{"formula": "intermetallic CaInSn4", "sg": "Cmmm", "xc": "r2SCAN meta-GGA", "maximum ρλ over the transport axes [×10⁻¹⁶ Ω m²]": 20.0}
{"formula": "intermetallic CaSc2Pt2", "sg": "I4/mmm", "xc": "r2SCAN meta-GGA", "maximum ρλ over the transport axes [×10⁻¹⁶ Ω m²]": 19.6}
{"formula": "intermetallic La3ScMg", "sg": "C2/m", "xc": "r2SCAN meta-GGA", "maximum ρλ over the transport axes [×10⁻¹⁶ Ω m²]": 36.9, "current spin polarisation P [%]": -2}
{"formula": "La2MgAg4Al3", "sg": "P-4m2", "xc": "r2SCAN meta-GGA", "maximum ρλ over the transport axes [×10⁻¹⁶ Ω m²]": 24.0, "current spin polarisation P [%]": 10}